First-principles data

crystal  system  method  closest O-Cu separation at the solute atom [Å]  Bader charge of the O solute [e]  Voronoi polyhedral volume of the O solute atom [Å³]
O solute at the Σ13 (431)/[-111] symmetrical tilt grain boundary of fcc Cu  solute at its minimum-energy site, area per solute 0.98 nm²  r2SCAN  1.97  -1.10  10.3